tetragonal TaNb2Si2 (P4/mbm) | PET-OMAD-S (machine-learned potential) | average volume per atom 15.5 Å3/atom